DFT results

We ran rev-vdW-DF2 on the transition state for diffusion of O into the Si/Ti-terminated Ti5Si3(0001) surface (the most weakly bound atom of an adsorbed layer of 4.2 O atoms/nm² (2 per cell), with the others left on the surface, between its most stable site on the surface and that up to 2.15 Å deep) (remark: the saddle leads to a state with another adatom moved) and found that its largest displacement of a host atom (in the cell, from all its O atoms together) is 0.54 Å and its strain energy of the host lattice (in the cell, from all its O atoms together) is 1.00 eV.
When subsurface interstitial S under the Ru(10-11) surface (1.5 S atoms/nm², most stable site 2.15 to 4.3 Å deep) is calculated with rev-vdW-DF2 (remark: a host atom moved far off its site), the largest displacement of a host atom is 1.49 Å and the strain energy of the host lattice is 4.01 eV.